DFT results

Compound & Symmetry & Case & Theory & Remark & Result \\
\hline
rhombohedral AlGa$_{7}$P$_{4}$As$_{4}$ & R3m, #160 & - & r2SCANh & - & theoretical maximum gap around the Fermi energy 2.080 eV; theoretical energy separation between the highest filled and lowest empty states 2.080 eV \\
InAl4As2Sb3 & R3m & S substituting for As (site 1 of 2), 25% S & DFT-HSE06 & - & theoretical energy separation between the highest filled and lowest empty states 0.000 eV \\
tetragonal NiRh$_{2}$Sc & P4/mmm, #123 & Pt$_{\mathrm{Ni}}$ center, substituted fraction x = 1/8 & DFT-HSE06 & - & electronic DOS in a window of about ±0.4 eV centered on the Fermi energy 0.682 states/eV per atom \\
rock-salt ZrN & Fm-3m & Pt substituting for Zr, 1 in 27 & DFT-r2SCAN & - & electronic DOS in a window of about ±0.4 eV centered on the Fermi energy 0.281 states/eV per atom \\
C15 TiCo2 & Fd-3m & Ge substituting for Co, 1 in 16 & DFT-HSE06 & - & electronic DOS in a window of about ±0.4 eV centered on the Fermi energy 0.842 states/eV per atom \\
NaH3O2 & Pbca & neutral O vacancy (3-fold site), 48-atom cell, from the pure elements & r2SCAN+D3(BJ) & - & energy of formation 3.85 eV \\
Hf4CuGa & P4/mcc & neutral Cu vacancy, 24-atom cell & DFT-PBEsol & - & electronic DOS in a window of about ±0.4 eV centered on the Fermi energy 1.049 states/eV per atom \\
CaMg2Cu2 & C2/m & - & rev-vdW-DF2 & doubtful: it includes the strain energy of another functional's geometry & enthalpy of formation -0.11 eV/atom \\
Au5Zn2Al2 & C2/m & (110) surface, 8.2 Å film & PET-OMAD-S (machine-learned potential) & - & specific surface energy 1.01 J m⁻² \\
monoclinic Hf$_{2}$SrBaO$_{6}$ & Pm, #6 & - & DFT-PBEsol & - & enthalpy of formation -3.24 eV/atom \\
Mg3ZnAl3 & P63/m & (0001) surface, 11.7 Å film & DFT-PBEsol & - & specific surface energy 0.78 J m⁻² \\
HfZrCuSi4 & - & (001) film, about 7 Å thick (on the ordered crystal's own axes), with Zn for the outermost Cu & DFT-HSE06 & - & theoretical E$_{gap}$ 0.00 eV \\
orthorhombic SnCs$_{2}$BrI$_{3}$ (100) & Immm, #71 & film thickness 5.8 Å & DFT-PBEsol & doubtful: the k-mesh, or the interpolation on it, may be too coarse & specific surface energy 0.07 J m⁻² \\
tetragonal NiCs$_{2}$H$_{4}$ (100) & I4/mmm, #139 & film thickness 6.1 Å & DFT-HSE06 & - & separation of the film's two opposite outermost atomic planes 4.617 Å; minimum interatomic distance 1.514 Å \\
V3Mo & Fm-3m & (110) surface, 8.5 Å film & WC & - & workfunction 4.33 eV \\
trigonal GaNiTlF$_{6}$ (11$\bar{2}$0) & P312, #149 & film thickness 7.8 Å & r2SCAN+rVV10 & - & ionization energy 6.90 eV \\
ScSeS & C2/m & (001) surface, 20.2 Å film & WC & - & electron affinity (EA) 4.58 eV \\
L12 Co$_{3}$Ta & - & vanadium replacing Ta, substituted fraction x = 1/8 & r2SCAN+rVV10 & - & electronic DOS in a window of about ±0.4 eV centered on the Fermi energy 0.810 states/eV per atom \\
triclinic AgMg$_{3}$Ca$_{4}$Sr$_{4}$ & P1, #1 & - & DFT-r2SCAN & doubtful: the cell and its end members may not have kept one structure & enthalpy of mixing ΔH$_{mix}$ from the C2/m end members SrCaAg and SrCaMg 8.888 meV atom⁻¹ \\
tetragonal Ga$_{2}$SbS$_{4}$ & I4/m, #87 & - & DFT-r2SCAN & - & mean atomic volume 23.8 Å3/atom \\
orthorhombic Hg$_{3}$CdSTe$_{3}$ & Amm2, #38 & - & MACE-MPA-0 (machine-learned potential) & - & compression modulus 36 GPa \\
baddeleyite-type ScOF (010) & - & film thickness 7.7 Å & DFT-r2SCAN & - & ionization energy 3.98 eV \\
wurtzite-derived ZnSiN$_{2}$ & - & Cu$_{\mathrm{Zn}}$ center, substituted fraction x = 1/8 & r2SCAN+D4 & - & substitution energy E$_{sub}$ 2.31 eV \\
PtTe & - & slab model of the (101) surface, approximately 14 Å thick & BEEF-vdW & - & electronic DOS in a window of about ±0.2 eV centered on the Fermi energy 0.107 states/eV per atom \\
trigonal AlNiRu$_{2}$Ti$_{2}$ & P3m1, #156 & neutral v$_{\mathrm{Ru}}$ center (next to 2 Al, 3 Ni, 3 Ru and 6 Ti), calculated in a cell of 36 atoms & DFT-r2SCAN & - & electronic DOS in a window of about ±0.4 eV centered on the Fermi energy 0.695 states/eV per atom \\
orthorhombic AlAu$_{4}$ (010) & Cmmm, #65 & film thickness 9.7 Å & DFT-HSE06 & - & electronic DOS in a window of about ±0.2 eV centered on the Fermi energy 0.282 states/eV per atom \\
monoclinic AlGa$_{2}$Sr$_{2}$ & C2/m, #12 & - & WC & - & electronic DOS in a window of about ±0.2 eV centered on the Fermi energy 0.541 states/eV per atom \\
hexagonal Mn$_{6}$ZrGe$_{6}$ (10$\bar{1}$1) & P6/mmm, #191 & film thickness 7.7 Å & DFT-PBEsol & - & electronic DOS in a window of about ±0.2 eV centered on the Fermi energy 0.629 states/eV per atom; spin polarization near the Fermi level -6.12 %; largest on-site spin moment 2.770 Bohr magnetons \\
Nb4Au & C2/m & (100) surface, 20.2 Å film & DFT (LDA) & - & electronic DOS in a window of about ±0.2 eV centered on the Fermi energy 1.104 states/eV per atom \\
wurtz-stannite FeCu$_{2}$SiS$_{4}$ & - & In$_{\mathrm{Si}}$ center, substituted fraction x = 1/4 & DFT-PBEsol & doubtful: the moment doesn't fit the electron count, so bands are partly filled on this k-mesh & theoretical energy separation between the highest filled and lowest empty states 0.000 eV \\
monoclinic AgAsO$_{3}$ & C2/m, #12 & - & MACE-MPA-0 (machine-learned potential) & - & compression modulus 103 GPa \\
trigonal PtK$_{2}$C$_{6}$N$_{6}$ & P$\bar{3}$1m, #162 & - & DFT-HSE06 & - & theoretical maximum gap around the Fermi energy 7.376 eV; theoretical energy separation between the highest filled and lowest empty states 7.376 eV \\